DFT results

CsErS2 [#194] | r2SCAN+rVV10 | VB1–VB2 splitting 0.00 eV
NaCuC2 [#123] | r2SCAN | VB1–VB2 splitting 0.04 eV
NaLiMgCl4 [#74] | r2SCAN | VB1–VB2 splitting 0.00 eV
Ba2CeZnS5 [Cmc21] | r2SCAN+rVV10 | VB1–VB2 splitting 0.07 eV
MgGeO3 ilmenite | r2SCAN | VB1–VB2 splitting 0.01 eV
RbTlBeBr4 [P21/m] | r2SCAN+rVV10 | VB1–VB2 splitting 0.00 eV
LaAsTe [Pnma] | r2SCAN+rVV10 | VB1–VB2 splitting 0.00 eV
Cs2HgSn3S8 [#19] | r2SCAN+rVV10 | VB1–VB2 splitting 0.00 eV
C19H11Br2NO [#2] | r2SCAN+rVV10 | VB1–VB2 splitting 0.02 eV
Sr6GeO8 [#225] | r2SCAN | VB1–VB2 splitting 0.00 eV
LaSeS [#14] | r2SCAN | VB1–VB2 splitting 0.00 eV
Sr3AlAs3 [#62] | r2SCAN+rVV10 | VB1–VB2 splitting 0.03 eV
Sr3Tm2UP6 [#12] | r2SCAN+rVV10 | VB1–VB2 splitting 0.00 eV
Cs3La2TbS6 [#12] | r2SCAN+rVV10 | VB1–VB2 splitting 0.00 eV
KGaS2 [#15] | r2SCAN | VB1–VB2 splitting 0.00 eV
ordered Mg0.75Zn0.25O [#215] | r2SCAN | VB1–VB2 splitting 0.00 eV
Sn2GeSi [I-42d] | r2SCAN | VB1–VB2 splitting 0.00 eV
Ag2IrF7 [#15] | r2SCAN | VB1–VB2 splitting 0.00 eV
Rb2LiLuSb2 [#72] | r2SCAN+rVV10 | VB1–VB2 splitting 0.57 eV
Rb3ScV2O8 [#164] | r2SCAN | VB1–VB2 splitting 0.00 eV
Ca2Zn7F18 [#2] | r2SCAN | VB1–VB2 splitting 0.02 eV
N [#167] | r2SCAN+rVV10 | VB1–VB2 splitting 0.01 eV
Rb2KTlBr4 [#10] | r2SCAN+rVV10 | VB1–VB2 splitting 0.75 eV
Ba2Ta6O15(TeO3)2 [#12] | r2SCAN | VB1–VB2 splitting 0.02 eV
C5H4N2O3S2 [#2] | r2SCAN+rVV10 | VB1–VB2 splitting 0.32 eV
lecontite (NH4NaSO4·2H2O) | r2SCAN+rVV10 | VB1–VB2 splitting 0.00 eV
Rb4GeS4 [#137] | r2SCAN+rVV10 | VB1–VB2 splitting 0.00 eV
Ba2Cd2O2SeS [P3m1] | r2SCAN+rVV10 | VB1–VB2 splitting 0.00 eV
C7H8O [P21] | r2SCAN+rVV10 | VB1–VB2 splitting 0.00 eV
Cs2PBr5 [#107] | r2SCAN+rVV10 | VB1–VB2 splitting 0.90 eV
YAgF4 [#109] | r2SCAN | VB1–VB2 splitting 0.00 eV
Tl2TeCl6 [#225] | r2SCAN+rVV10 | VB1–VB2 splitting 0.99 eV